First-principles data

| crystal | symmetry | case | functional | remark | result |
|---|---|---|---|---|---|
| the gas-phase dissociative ionization e⁻ + ZnMe(NMe2) → ZnMe⁺ + NMe2 + 2 e⁻ | - | - | r²SCAN-D4//ωB97X-D3(BJ) | not checked against measurements | thermodynamic energy threshold E_thr at 0 K 10.19 eV |
| α-quartz SiO2 | P3221 | interstitial Ir, net spin 1 μB at charge 0 and 0 μB at charge -1 | r2SCAN | this method missed its lab check | acceptor ionization energy (0/1-) 4.23 eV; acceptor level (0/1-) below Ec 2.38 eV |
| ClF₃(ads) on TiN(111) with NH termination, one NH on every next nitrogen lattice site | - | coverage 1.08 per nm², reacted: split into F2Cl (on Ti) and F (on Ti), 1 Cl-F bond opened | rev-vdW-DF2 | an idealized termination | shortest F-Ti bond length between adsorbate and surface 1.82 Å |
| amorphous In-Zn oxide (In:Zn = 2:1) | - | In atom (neighbours O at 2.11, 2.14, 2.20, 2.21, 2.22 and 2.28 Å; nearest metal In at 3.17 Å), defect-free, quenched sample 2 | HSE06 ΔSCF on r²SCAN geometries | not checked against measurements; a learned potential made the glass | core-electron binding energy shift ΔCEBE of In 3d from the In mean in the defect-free film 0.05 eV |
| a-SiC:H with 42 at.% H (modeled as Si₄₀C₄₄H₆₀) | - | reaction Si-C + HF → Si-F + H-C of one molecule with one Si-C bond, at one 1.91 Å bond picked for a low product, with the attacked Si bonded to 1 H and 3 C, and the leaving C to 1 H and 3 Si at angles of 101°, 103° and 131° to the bond | r²SCAN on r²SCAN+rVV10 geometries | not checked against measurements; the glass is a bond-switching model | pre-reaction complex (PRC) formation energy from the free gas molecule and the empty glass host -0.16 eV |
| a-SiCN:H with 39 at.% H (modeled as Si₃₆N₂₂C₂₈H₅₄) | - | reaction Si-CH3 + H2S → Si-SH + CH4 of one molecule with one Si-CH3 bond, one bond chosen for product stability, 1.87 Å long, coordination 2 N + 2 C at the attacked Si and 3 H + 1 Si at the leaving C, angles to the bond at that C 109°, 110°, 114° | PBE0-D3(BJ) on r²SCAN+rVV10 geometries | the glass is a bond-switching model | computed zone-centre energy gap of the cell prior to the molecule's arrival 5.39 eV; computed Eg (supercell, Γ, pre-reaction complex) 5.37 eV; computed zone-centre energy gap of the cell at the reaction's saddle point 4.80 eV; computed cell bandgap at the Γ point after the reaction 5.37 eV |
| Ga-doped 4H-SiC (P6₃mc, 0.781% of Si sites substituted, 3.8×10²⁰ cm⁻³) | - | neutral dopant in a periodic supercell, hexagonal site with 4 C neighbors, undoped r2SCAN lattice parameters, 3m site symmetry, without SOC | r2SCAN | not checked against measurements; another form is close in energy, and other methods may prefer it | shift caused by doping in the lowest of the levels split from the top of the valence band -0.134 eV; VBM spectral weight (lowest split component) 24 %; doping shift ΔEv of the second-lowest-energy component of the split VB edge 0.083 eV; spectral weight of the second-lowest sublevel of the split valence band edge 73 % |
| 3C-SiC | F-43m | Ni on Si's site, charge +2 | r2SCAN | - | onsite force constant Φii of the nickel atom along any direction 16.8 eV/Å² |
| amorphous InGaZnO₄ generated with a cooling rate of 3 K/ps | - | O atom (bonded to 1 In, 1 Ga and 1 Zn; 2.90 Å from the defect) at an O vacancy holding one H (charge +1; as H on metal; the missing O was bonded to 2 In and 1 Zn; nearest metals Zn at 1.8 Å, In at 2.1 Å, In at 2.1 Å, Ga at 3.3 Å and Zn at 3.5 Å) | HSE06 on r²SCAN geometries | such values missed their lab check; a learned potential made the glass | C_Q (e²qQ/h) of ¹⁷O 5.93 MHz |
| SiH₂F₂/NiSi₂(111) (Si-terminated) | - | - | rev-vdW-DF2 | - | F-Si bond length of the adsorbed species 1.60 Å; Si-H bond length of the adsorbed species 1.48 Å |
| 6-cation-layer brookite TiO₂(001) slab in vacuum | - | indices for (a, b, c) = (9.2, 5.4, 5.1) Å, 1 NH₃(ads) per 50 Å² on each side | r²SCAN+rVV10 | not checked against measurements; sensitive to the arrangement of H; the k-mesh can miss a band edge | ionisation potential averaged over the two faces 6.26 eV; electron affinity E_vac − EC (avg. of both sides) 3.68 eV; computed band gap Eg (counting any surface states) 2.6 eV |
| TiI₃ adsorbed on the Si-terminated TiSi(210) surface (b < c < a) | - | - | rev-vdW-DF2 | this method missed its lab check on binding energies | ΔG of adsorption at 200 °C and a pressure of 10 Pa, harmonic adsorbate model -2.33 eV; ΔG of adsorption at 300 °C and a pressure of 10 Pa, harmonic adsorbate model -2.04 eV; ΔG of adsorption at 400 °C and a pressure of 10 Pa, harmonic adsorbate model -1.75 eV |